{"formula": "vitreous Y2O3", "case": "reaction Y-O + NH3 → Y-NH2 + H-O of one molecule with one Y-O bond, at one 2.33 Å bond picked for a low product, with the attacked Y bonded to 7 O, and the leaving O to 4 Y at angles of 103°, 132° and 139° to the bond, at the transition state", "xc": "r2SCAN+rVV10", "remark": "a learned potential made the glass; other bonds change too", "attacked-Y Bader charge [e]": 2.21, "Bader charge on the leaving O atom [e]": -1.41, "AIM charge on the nitrogen atom from the reactant molecule [e]": -1.52, "q_Bader(transferred H) [e]": 0.54}